Simulation summary

crystal & symmetry & method & formation enthalpy [eV atom⁻¹] \\
\hline
TaNiGa & P$\bar{6}$m2 & DFT-PBEsol & -0.34 \\
ordered NbSe$_{1.5}$Te$_{0.5}$ & P$\bar{6}$m2 & rVV10 & -0.67 \\